According to HSE06 hybrid DFT, La2ScO2 in I4/mmm (remark: doubtful: the k-mesh, or the interpolation on it, may be too coarse) has a density of states within about 0.2 eV of the Fermi level of 0.795 states/eV per atom. According to PET-OMat-S (machine-learned potential), MnFePdNi5 in P4/mmm has a shear modulus (Hill average) of 84.71 GPa, a Young's modulus (Hill average) of 210.0 GPa, an elastic constant C11 of 201.3 GPa, an elastic constant C12 of 99.19 GPa, an elastic constant C13 of 102.8 GPa and an elastic constant C33 of 196.4 GPa.